Crystal, Symmetry, Theory, Result
KSc5Po8, "C2/m, No. 12", r²SCAN+rVV10, formation energy from the elements -1.1 eV atom⁻¹
La4Bi2SbN2, "C2/m, No. 12", r²SCAN+rVV10, DOS at EF with SOC 0.18 per eV per atom
Pd5GaSi, "P4/mmm, No. 123", DFT (r2SCAN), DOS at EF 0.29 per eV per atom
Rb2U3PuO12, "R-3m, No. 166", r²SCAN+U, magnitude of ms(Pu) with SOC 3.35 μ_B; net spin moment μS from a spin-orbit calculation 3.82 μB per formula unit
KEuPS4, "Pnma, No. 62", r²SCAN+rVV10 shifted to the HSE06 gap, calculated absorption onset relative to the band gap 0.11 eV; absorption threshold for vertical transitions at α = 10 μm⁻¹ 2.83 eV; 589 nm absorption coefficient due to k-conserving transitions 0.00 per μm; maximum theoretical PV efficiency for a 0.5-micrometer-thick absorber (direct absorption only) 15.1 %
KYPuCl6, "P-31c, No. 163", hybrid DFT (HSE06), calculated energy band gap 1.7 eV
Ba2LaNbO6, "C2/m, No. 12", DFT (r2SCAN), elastic stiffness constant C44 34.4 GPa; elastic stiffness constant C55 64.0 GPa; elastic stiffness constant C66 28.9 GPa; elastic stiffness constant C15 8.2 GPa; elastic stiffness constant C25 -15.7 GPa; elastic stiffness constant C35 -14.9 GPa
CaBiSe2F, "P4/nmm, No. 129", r²SCAN+rVV10, effective mass of conduction electrons within the a–b plane 0.13 m_0; c-axis electron effective mass 8.0 m_0